{"compound": "Mg3CdTe4", "space_group": "P-43m", "system": "Hf on Cd's site, an ordered alloy", "method": "HSE06 hybrid DFT", "zero-phonon line energy E_ZPL for capture of a hole by the defect with charge +1 [eV]": 1.38, "E_rel (h⁺ capture at q = +1) [eV]": 0.31, "average vibrational quantum for hole capture by a center of charge +1 [meV]": 26, "Huang–Rhys factor (lower bound) for hole capture in the +1 charge state": 11.8, "ΔEb (classical, nonradiative hole capture, q = +1) [eV]": 0.95, "photoluminescence peak energy for radiative recombination of a valence-band hole with the defect in charge state +1 [eV]": 1.08}
{"compound": "InAl3P4", "space_group": "P-43m", "system": "Ce on Al's site, an ordered alloy", "method": "r2SCAN with HSE06 band edges", "remark": "not checked against measurements", "zero-phonon transition energy for electron capture by the q = +1 defect [eV]": 1.83, "reorganization energy for electron capture by the q = +1 defect [eV]": 0.25, "average phonon energy for electron capture in charge state +1 [meV]": 28, "classical NMP barrier (e⁻ capture, initial charge state +1) [eV]": 2.51, "PL band width W(300 K) for electron capture by the +1 state [eV]": 0.28}
{"compound": "alpha-beryllium monoxide", "system": "Gd incorporated on the Be sublattice (Gd(Be))", "method": "HSE06 hybrid DFT", "remark": "the carriers may be the host's own; this method missed its lab check on levels", "zero-phonon line energy E_ZPL for capture of a hole by the defect with charge 0 [eV]": 7.59, "E_rel (h⁺ capture at q = 0) [eV]": 1.08, "average vibrational quantum for hole capture by a center of charge 0 [meV]": 104, "Huang–Rhys factor (lower bound) for hole capture in the 0 charge state": 10.3, "ΔEb (classical, nonradiative hole capture, q = 0) [eV]": 9.88, "photoluminescence peak energy for radiative recombination of a valence-band hole with the defect in charge state 0 [eV]": 6.52}
{"compound": "alpha-germanium(II) selenide", "space_group": "Pnma", "system": "Nb incorporated on the Ge sublattice (Nb(Ge))", "method": "r2SCAN+rVV10 with HSE06 band edges", "zero-phonon transition energy for electron capture by the q = +1 defect [eV]": 0.90, "reorganization energy for electron capture by the q = +1 defect [eV]": 0.57, "average phonon energy for electron capture in charge state +1 [meV]": 10, "lower bound to the Huang-Rhys S factor for electron capture at a centre in charge state +1": 56.1, "classical NMP barrier (e⁻ capture, initial charge state +1) [eV]": 0.05}
{"compound": "zincblende cadmium(II) telluride", "system": "Zr incorporated on the Cd sublattice (Zr(Cd))", "method": "r2SCAN+rVV10 with HSE06 band edges", "zero-phonon line energy E_ZPL for capture of a hole by the defect with charge +1 [eV]": 0.89, "E_rel (h⁺ capture at q = +1) [eV]": 0.25, "average vibrational quantum for hole capture by a center of charge +1 [meV]": 17, "Huang–Rhys factor (lower bound) for hole capture in the +1 charge state": 14.9, "ΔEb (classical, nonradiative hole capture, q = +1) [eV]": 0.41, "free-to-bound emission linewidth at room temperature (hole capture in charge state +1) [eV]": 0.27}
{"compound": "hexagonal cadmium(II) selenide", "system": "Pt interstitial defect (Ptᵢ)", "method": "DD-RSH-CAM", "remark": "a lower state may be missing; this method missed its lab check on levels", "zero-phonon transition energy for electron capture by the q = +1 defect [eV]": 1.23, "reorganization energy for electron capture by the q = +1 defect [eV]": 0.54, "emission maximum assuming radiative electron capture by a center of charge +1 [eV]": 0.69, "PL band width W(300 K) for electron capture by the +1 state [eV]": 0.40}
{"compound": "cubic GaAl₃P₄", "space_group": "P4̄3m", "system": "Na incorporated on the Ga sublattice (Na(Ga)), alloy with an ordered atomic arrangement", "method": "HSE06 hybrid DFT", "zero-phonon transition energy for electron capture by the q = -1 defect [eV]": 1.34, "reorganization energy for electron capture by the q = -1 defect [eV]": 0.33, "average phonon energy for electron capture in charge state -1 [meV]": 38, "lower bound to the Huang-Rhys S factor for electron capture at a centre in charge state -1": 8.6, "classical NMP barrier (e⁻ capture, initial charge state -1) [eV]": 0.79, "emission maximum assuming radiative electron capture by a center of charge -1 [eV]": 1.01}
{"compound": "tetragonal Al₂SbAs", "space_group": "P4̄m2", "system": "Cr interstitial defect (Crᵢ), alloy with an ordered atomic arrangement", "method": "HSE06 hybrid DFT", "remark": "a lower state may be missing; a charge may not be stable; this method missed its lab check on levels", "zero-phonon transition energy for electron capture by the q = +2 defect [eV]": 1.14, "reorganization energy for electron capture by the q = +2 defect [eV]": 0.14, "average phonon energy for electron capture in charge state +2 [meV]": 31, "lower bound to the Huang-Rhys S factor for electron capture at a centre in charge state +2": 4.6, "classical NMP barrier (e⁻ capture, initial charge state +2) [eV]": 1.81, "emission maximum assuming radiative electron capture by a center of charge +2 [eV]": 1.01}
{"compound": "rhombohedral lanthanum aluminium oxide", "space_group": "R3̄c", "system": "C interstitial defect (Cᵢ)", "method": "r2SCAN with HSE06 band edges", "remark": "a lower state may be missing; a charge may not be stable", "zero-phonon transition energy for electron capture by the q = +3 defect [eV]": 2.87, "reorganization energy for electron capture by the q = +3 defect [eV]": 1.80, "average phonon energy for electron capture in charge state +3 [meV]": 70, "classical NMP barrier (e⁻ capture, initial charge state +3) [eV]": 0.16, "PL band width W(300 K) for electron capture by the +3 state [eV]": 0.89}
{"compound": "cubic Zn₄SeS₃", "space_group": "P4̄3m", "system": "Ru interstitial defect (Ruᵢ), alloy with an ordered atomic arrangement", "method": "DD-RSH-CAM", "remark": "a lower state may be missing; this method missed its lab check on levels", "zero-phonon transition energy for electron capture by the q = +2 defect [eV]": 2.09, "reorganization energy for electron capture by the q = +2 defect [eV]": 0.55, "average phonon energy for electron capture in charge state +2 [meV]": 24, "lower bound to the Huang-Rhys S factor for electron capture at a centre in charge state +2": 23.0, "classical NMP barrier (e⁻ capture, initial charge state +2) [eV]": 1.07, "emission maximum assuming radiative electron capture by a center of charge +2 [eV]": 1.54}
{"compound": "zincblende aluminium antimonide", "system": "Au incorporated on the Al sublattice (Au(Al))", "method": "DD-RSH-CAM", "remark": "may be too deep", "zero-phonon transition energy for electron capture by the q = -1 defect [eV]": 0.93, "reorganization energy for electron capture by the q = -1 defect [eV]": 0.13, "average phonon energy for electron capture in charge state -1 [meV]": 32, "lower bound to the Huang-Rhys S factor for electron capture at a centre in charge state -1": 4.1, "classical NMP barrier (e⁻ capture, initial charge state -1) [eV]": 1.19, "emission maximum assuming radiative electron capture by a center of charge -1 [eV]": 0.80}
{"compound": "monoclinic Al₇BN₈", "space_group": "Cm", "system": "Na incorporated on the Al sublattice (Na(Al)), ordered alloy, Wyckoff position 4b, coordinated by 4 N at an average distance of 1.90 Å", "method": "HSE06 hybrid DFT", "remark": "a lower state may be missing", "zero-phonon transition energy for electron capture by the q = -1 defect [eV]": 3.23, "reorganization energy for electron capture by the q = -1 defect [eV]": 0.81, "average phonon energy for electron capture in charge state -1 [meV]": 81, "lower bound to the Huang-Rhys S factor for electron capture at a centre in charge state -1": 10.0, "classical NMP barrier (e⁻ capture, initial charge state -1) [eV]": 1.80, "emission maximum assuming radiative electron capture by a center of charge -1 [eV]": 2.42}
{"compound": "yttrium aluminum garnet (Y₃Al₅O₁₂)", "system": "Re incorporated on the Y sublattice (Re(Y))", "method": "HSE06 hybrid DFT", "zero-phonon transition energy for electron capture by the q = +2 defect [eV]": 3.72, "reorganization energy for electron capture by the q = +2 defect [eV]": 0.88, "average phonon energy for electron capture in charge state +2 [meV]": 81, "lower bound to the Huang-Rhys S factor for electron capture at a centre in charge state +2": 10.9, "classical NMP barrier (e⁻ capture, initial charge state +2) [eV]": 2.28, "emission maximum assuming radiative electron capture by a center of charge +2 [eV]": 2.84}
{"compound": "body-centered tetragonal niobium(IV) oxide", "space_group": "I4₁/a", "system": "P incorporated on the O sublattice (P(O)), 16f site, 3-fold Nb coordination, ⟨d⟩ = 2.04 Å", "method": "DD-RSH-CAM", "remark": "a charge may not be stable; this method missed its lab check on levels", "zero-phonon line energy E_ZPL for capture of a hole by the defect with charge -1 [eV]": 1.15, "E_rel (h⁺ capture at q = -1) [eV]": 0.71, "ΔEb (classical, nonradiative hole capture, q = -1) [eV]": 0.07}
{"compound": "tetragonal InAlP₂", "space_group": "P4̄m2", "system": "Ba incorporated on the In sublattice (Ba(In))", "method": "HSE06 hybrid DFT", "remark": "a charge may not be stable; not checked against measurements", "zero-phonon transition energy for electron capture by the q = 0 defect [eV]": 1.61, "reorganization energy for electron capture by the q = 0 defect [eV]": 0.29, "average phonon energy for electron capture in charge state 0 [meV]": 26, "lower bound to the Huang-Rhys S factor for electron capture at a centre in charge state 0": 11.4, "classical NMP barrier (e⁻ capture, initial charge state 0) [eV]": 1.49, "emission maximum assuming radiative electron capture by a center of charge 0 [eV]": 1.32}
{"compound": "tetragonal lead(II) titanate", "system": "vanadium incorporated on the Pb sublattice", "method": "r2SCAN with HSE06 band edges", "remark": "this method missed its lab check on levels", "zero-phonon transition energy for electron capture by the q = +3 defect [eV]": 1.66}
{"compound": "monoclinic GaAl₇N₈", "space_group": "Cm", "system": "Ag interstitial defect (Agᵢ), alloy with an ordered atomic arrangement", "method": "r2SCAN with HSE06 band edges", "remark": "a lower state may be missing; an unsure finite-size correction", "zero-phonon transition energy for electron capture by the q = +2 defect [eV]": 4.57, "reorganization energy for electron capture by the q = +2 defect [eV]": 0.56, "average phonon energy for electron capture in charge state +2 [meV]": 69, "lower bound to the Huang-Rhys S factor for electron capture at a centre in charge state +2": 8.1, "classical NMP barrier (e⁻ capture, initial charge state +2) [eV]": 7.15, "PL band width W(300 K) for electron capture by the +2 state [eV]": 0.50}
{"compound": "rhombohedral yttrium oxide fluoride", "space_group": "R3̄m", "system": "Pd incorporated on the Y sublattice (Pd(Y))", "method": "DD-RSH-CAM", "zero-phonon line energy E_ZPL for capture of a hole by the defect with charge -2 [eV]": 5.06, "E_rel (h⁺ capture at q = -2) [eV]": 1.92, "average vibrational quantum for hole capture by a center of charge -2 [meV]": 55, "Huang–Rhys factor (lower bound) for hole capture in the -2 charge state": 34.7, "ΔEb (classical, nonradiative hole capture, q = -2) [eV]": 1.29, "photoluminescence peak energy for radiative recombination of a valence-band hole with the defect in charge state -2 [eV]": 3.14}
{"compound": "cubic Ga₃AlP₄", "space_group": "P4̄3m", "system": "Ar interstitial defect (Arᵢ), alloy with an ordered atomic arrangement", "method": "r2SCAN with HSE06 band edges", "remark": "the carriers may be the host's own; a lower state may be missing", "zero-phonon transition energy for electron capture by the q = +2 defect [eV]": 1.39, "reorganization energy for electron capture by the q = +2 defect [eV]": 0.75, "average phonon energy for electron capture in charge state +2 [meV]": 17, "lower bound to the Huang-Rhys S factor for electron capture at a centre in charge state +2": 43.8, "classical NMP barrier (e⁻ capture, initial charge state +2) [eV]": 0.14, "PL band width W(300 K) for electron capture by the +2 state [eV]": 0.47}
{"compound": "YAl3N4", "space_group": "Cm", "system": "Nb on Y's site, an ordered alloy", "method": "r2SCAN with HSE06 band edges", "zero-phonon line energy E_ZPL for capture of a hole by the defect with charge +1 [eV]": 2.70, "E_rel (h⁺ capture at q = +1) [eV]": 0.69, "average vibrational quantum for hole capture by a center of charge +1 [meV]": 84, "Huang–Rhys factor (lower bound) for hole capture in the +1 charge state": 8.2, "ΔEb (classical, nonradiative hole capture, q = +1) [eV]": 1.47, "free-to-bound emission linewidth at room temperature (hole capture in charge state +1) [eV]": 0.59}
{"compound": "cubic MgZn₇Se₈", "space_group": "F4̄3m", "system": "Bi incorporated on the Mg sublattice (Bi(Mg)), alloy with an ordered atomic arrangement", "method": "DD-RSH-CAM", "zero-phonon line energy E_ZPL for capture of a hole by the defect with charge 0 [eV]": 2.50, "E_rel (h⁺ capture at q = 0) [eV]": 0.61, "average vibrational quantum for hole capture by a center of charge 0 [meV]": 15, "Huang–Rhys factor (lower bound) for hole capture in the 0 charge state": 40.8, "ΔEb (classical, nonradiative hole capture, q = 0) [eV]": 1.45, "photoluminescence peak energy for radiative recombination of a valence-band hole with the defect in charge state 0 [eV]": 1.88}
{"compound": "InAl7N8", "space_group": "Cm", "system": "Ir on In's site, an ordered alloy", "method": "HSE06 hybrid DFT", "zero-phonon line energy E_ZPL for capture of a hole by the defect with charge 0 [eV]": 2.31, "E_rel (h⁺ capture at q = 0) [eV]": 0.58, "average vibrational quantum for hole capture by a center of charge 0 [meV]": 78, "Huang–Rhys factor (lower bound) for hole capture in the 0 charge state": 7.4, "ΔEb (classical, nonradiative hole capture, q = 0) [eV]": 1.30, "photoluminescence peak energy for radiative recombination of a valence-band hole with the defect in charge state 0 [eV]": 1.73}
{"compound": "Aurivillius-phase strontium bismuth tantalum oxide", "space_group": "Cmc2₁", "system": "Ir incorporated on the Ta sublattice (Ir(Ta))", "method": "r2SCAN with HSE06 band edges", "zero-phonon line energy E_ZPL for capture of a hole by the defect with charge -1 [eV]": 2.13, "E_rel (h⁺ capture at q = -1) [eV]": 0.77, "average vibrational quantum for hole capture by a center of charge -1 [meV]": 69, "Huang–Rhys factor (lower bound) for hole capture in the -1 charge state": 11.2, "ΔEb (classical, nonradiative hole capture, q = -1) [eV]": 0.60, "free-to-bound emission linewidth at room temperature (hole capture in charge state -1) [eV]": 0.58}
{"compound": "orthorhombic MgZnO₂", "space_group": "Pmc2₁", "system": "Mo incorporated on the Zn sublattice (Mo(Zn)), alloy with an ordered atomic arrangement", "method": "HSE06 hybrid DFT", "zero-phonon transition energy for electron capture by the q = +3 defect [eV]": 2.57, "reorganization energy for electron capture by the q = +3 defect [eV]": 1.07, "average phonon energy for electron capture in charge state +3 [meV]": 84, "classical NMP barrier (e⁻ capture, initial charge state +3) [eV]": 0.52, "emission maximum assuming radiative electron capture by a center of charge +3 [eV]": 1.50, "PL band width W(300 K) for electron capture by the +3 state [eV]": 0.74}